Calculations on the reaction CH3CHCH2* → CH2CHCH2* + H* on Mo(111) with harmonic transition-state theory on optB88-vdW//rev-vdW-DF2 (remark: the same calculation in rev-vdW-DF2 missed its lab check on barriers) yield a decadic logarithm of the forward rate coefficient in s⁻¹ at 200 °C of 10.4, a decadic logarithm of the forward rate coefficient in s⁻¹ at 300 °C of 10.8, a decadic logarithm of the forward rate coefficient in s⁻¹ at 400 °C of 11.1, a log10 kb (s⁻¹ per site, unit coverages) at 300 °C of 7.1 and a reactive sticking coefficient at 300 °C (log10) of 0.0.
Calculations on the dissociation of adsorbed CH3CH2CH2C into adsorbed CH3CH2CHC and H on Ir(111) with harmonic transition-state theory on r2SCAN+rVV10//rev-vdW-DF2 (remark: the same calculation in rev-vdW-DF2 missed its lab check on barriers) yield a decadic logarithm of the forward rate coefficient in s⁻¹ at 200 °C of 7.1, a decadic logarithm of the forward rate coefficient in s⁻¹ at 300 °C of 8.1, a decadic logarithm of the forward rate coefficient in s⁻¹ at 400 °C of 8.8 and a log10 kb (s⁻¹ per site, unit coverages) at 300 °C of 6.2.
Calculations on Al(CH3)2ClI* → Al(CH3)2I* + Cl* on Al/Sc-terminated Al3Sc(111) with harmonic transition-state theory on RPBE//rev-vdW-DF2 yield a decadic logarithm of the forward rate coefficient in s⁻¹ at 200 °C of 8.1, a decadic logarithm of the forward rate coefficient in s⁻¹ at 300 °C of 8.8, a decadic logarithm of the forward rate coefficient in s⁻¹ at 400 °C of 9.3 and a log10 kb (s⁻¹ per site, unit coverages) at 300 °C of 8.3.
Calculations on the reaction Ti(C6H6)2* → Ti(cyclo[CCHCHCHCHCH])(C6H6)* + H* on Al-terminated Al3Ti(110) with harmonic transition-state theory on RPBE//rev-vdW-DF2 (remark: the barrier may be too low, as DFT didn't follow the whole path; the reactant is unbound in this method, so this means little) yield a decadic logarithm of the forward rate coefficient in s⁻¹ at 200 °C of 5.2, a decadic logarithm of the forward rate coefficient in s⁻¹ at 300 °C of 6.4 and a decadic logarithm of the forward rate coefficient in s⁻¹ at 400 °C of 7.3.
Calculations on the reaction CFO* → CF* + O* on Co(0001) with harmonic transition-state theory on rev-vdW-DF2 (remark: this method missed its lab check on barriers) yield a decadic logarithm of the forward rate coefficient in s⁻¹ at 200 °C of 3.1, a decadic logarithm of the forward rate coefficient in s⁻¹ at 300 °C of 4.7, a decadic logarithm of the forward rate coefficient in s⁻¹ at 400 °C of 5.9 and a log10 kb (s⁻¹ per site, unit coverages) at 300 °C of 0.0.
With harmonic transition-state theory on rev-vdW-DF2, we obtain for dissociation of adsorbed Ru(cyclo[CH2CHCHCHCHCH]) into Ru* and cyclo[CH2CHCHCHCHCH]* on Ru(10-11) (remark: this method missed its lab check on barriers; the barrier may be too low, as DFT didn't follow the whole path) a decadic logarithm of the forward rate coefficient in s⁻¹ at 200 °C of 6.9, a decadic logarithm of the forward rate coefficient in s⁻¹ at 300 °C of 7.9, a decadic logarithm of the forward rate coefficient in s⁻¹ at 400 °C of 8.7 and a log10 kb (s⁻¹ per site, unit coverages) at 300 °C of 5.9.
With harmonic transition-state theory on r2SCAN+rVV10//rev-vdW-DF2, we obtain for COH* → OH* + C* on N/Ti-terminated TiN(100) (remark: the same calculation in rev-vdW-DF2 missed its lab check on barriers) a decadic logarithm of the forward rate coefficient in s⁻¹ at 200 °C of 10.1, a decadic logarithm of the forward rate coefficient in s⁻¹ at 300 °C of 10.5, a decadic logarithm of the forward rate coefficient in s⁻¹ at 400 °C of 10.9 and a log10 kb (s⁻¹ per site, unit coverages) at 300 °C of 1.5.
With harmonic transition-state theory on optB88-vdW//rev-vdW-DF2, we obtain for the reaction Mo(NH2)F5* → Mo(NH2)F4* + F* on Mo/N-terminated β-Mo2N(001) (remark: the same calculation in rev-vdW-DF2 missed its lab check on barriers) a decadic logarithm of the forward rate coefficient in s⁻¹ at 200 °C of 9.3, a decadic logarithm of the forward rate coefficient in s⁻¹ at 300 °C of 9.8, a decadic logarithm of the forward rate coefficient in s⁻¹ at 400 °C of 10.1 and a log10 kb (s⁻¹ per site, unit coverages) at 300 °C of -8.4.